Calculations on the (11-20) facet of hexagonal NbCrC₂ (space group P-6m2, #187) (8.7 Å film) with r²SCAN (remark: doubtful) yield a density of states N(E) averaged over approximately E_F ± 0.2 eV of 0.621 states/eV per atom.

Calculations on the (100) surface of MoNi3 (space group Pmmn) (4.1 Å film) with PW91 yield a density of states N(E) averaged over approximately E_F ± 0.2 eV of 0.795 states/eV per atom.

With PBE, we obtain for the (010) surface of Ti2CN (space group C2/m) (6.0 Å film) (remark: doubtful) a density of states N(E) averaged over approximately E_F ± 0.2 eV of 0.505 states/eV per atom.

Calculations on a slab model of the (0001) surface of metallic silver (about 7 Å thick, with In for the outermost Ag) with PBEsol (remark: doubtful) yield a density of states N(E) averaged over approximately E_F ± 0.2 eV of 0.307 states/eV per atom.

Calculations on a 2D sheet of trigonal hafnium(IV) telluride (space group P-3m1, #164) (2 layers) with revPBE yield a density of states N(E) averaged over approximately E_F ± 0.2 eV of 0.270 states/eV per atom.

With PBE, we obtain for trigonal Si₂CGe (space group P3m1, #156) a density of states N(E) averaged over approximately E_F ± 0.2 eV of 0.249 states/eV per atom.

Calculations on a 2D sheet of 1T-tantalum disulphide (2 layers) with LDA yield a density of states N(E) averaged over approximately E_F ± 0.2 eV of 0.544 states/eV per atom.

Calculations on a 2D sheet of monoclinic SnZrS₂Se₂ (space group P2/m, #10) (3 layers) with LDA (remark: doubtful) yield a density of states N(E) averaged over approximately E_F ± 0.2 eV of 0.207 states/eV per atom.

Calculations on the (110) facet of tetragonal AlCrMo (space group I4mm, #107) (10.8 Å film) with PBEsol (remark: doubtful) yield a density of states N(E) averaged over approximately E_F ± 0.2 eV of 0.862 states/eV per atom.

With AM05, we obtain for the (010) facet of monoclinic SnIn (space group C2/m, #12) (11.3 Å film) (remark: doubtful: the average over energy may be far from the value at the Fermi level itself, and can even change the other way) a density of states N(E) averaged over approximately E_F ± 0.2 eV of 0.518 states/eV per atom.

Calculations on CoNiCu (space group Imm2) with r²SCAN yield a density of states N(E) averaged over approximately E_F ± 0.2 eV of 1.008 states/eV per atom, a Fermi velocity averaged over the Fermi surface of 2.782 10⁵ m/s, a spin polarization near E_F of -70.79 % and a maximum atom-resolved spin moment of 2.003 μB.

Calculations on the (001) surface of ZrNi4As2 (space group P42/mnm) (3.7 Å film) with PBEsol yield a density of states N(E) averaged over approximately E_F ± 0.2 eV of 1.012 states/eV per atom.

Calculations on the (110) facet of cubic NiPtSi (space group F-43m, #216) (3.9 Å film) with LDA yield a density of states N(E) averaged over approximately E_F ± 0.2 eV of 0.559 states/eV per atom.

Calculations on the (100) facet of tetragonal AlNaGe (space group P4/nmm, #129) (6.2 Å film) with PBEsol yield a density of states N(E) averaged over approximately E_F ± 0.2 eV of 0.323 states/eV per atom.

With PBE+D3, we obtain for hexagonal In₂Na (space group P6/mmm, #191) a density of states N(E) averaged over approximately E_F ± 0.2 eV of 0.468 states/eV per atom and a Fermi velocity averaged over the Fermi surface of 8.755 10⁵ m/s.

Calculations on the (001) facet of rutile molybdenum(IV) oxide (space group P4₂/mnm, #136) (5.4 Å film) with PBEsol yield a density of states N(E) averaged over approximately E_F ± 0.2 eV of 0.283 states/eV per atom.